Computed values

| formula | symmetry | case | method | result |
|---|---|---|---|---|
| Mg5ZnO6 | R32 | +0.5% biaxial strain in the (0001) plane | rigid-ion Morse (force field) | E(ε) − E(0) 0.448 meV/atom; average in-plane stress (σ_xx + σ_yy)/2 (tensile > 0) 1.268 GPa |
| LiScNiSi | F-43m | -1.2% biaxial strain in the (001) plane | BLYP | cell volume per atom 13.6 Å^3/atom |